DFT results

We ran r²SCAN on Ca3Ga4Al4 in Immm and found that its nearest neighbours (Ga–Ga) is 2.54 Å, its nearest neighbours (Ga–Al) is 2.56 Å and its nearest neighbours (Ca–Ga) is 3.14 Å.